Simulation summary

Within r2SCAN+rVV10 with HSE06 band edges, cubic GaAs(110) deposited on tetragonal CuInS₂(101), fit 2 is found to have a valence offset (film less substrate) of 0.379 eV and a conduction offset (film less substrate) of 0.496 eV.
Within r2SCAN+rVV10 with HSE06 band edges, cubic CdO(100) deposited on orthorhombic Li₂PdO₂(001) is found to have a valence offset (film less substrate) of -0.178 eV and a conduction offset (film less substrate) of -2.55 eV.